According to transition-state theory on optB88-vdW//r²SCAN+rVV10, the reaction [CH2O3S]H* + RuO4 → [CH2O3S]ORuO2(OH)* at a full inhibitor layer of methanesulfonic acid (bound by MeSO3H → CH3SO3* + ½ H2; 5.7 per nm²) on Ru(0001) (clean surface) (surface cell area 1.57 nm², p = 10 Pa) (remark: not checked against measurements; each molecule is taken to wait as the bound ion; the adsorbed precursor is ionized, so this holds only at about one per cell; with estimated vibrations) has a Arrhenius activation energy of the reaction from the adsorbed state (250 °C) of 1.42 eV and a log10 of the rate constant of the reaction from the adsorbed state in s⁻¹ (250 °C) of -2.3.

At the r²SCAN on PBEsol geometries level, a-Al4Ca (prepared by the melt-quenching technique) (remark: a learned potential made the glass) shows a density of states at the Fermi level of 0.39 states/(eV atom) and an energy above the I4/mmm crystal of 0.128 eV/atom.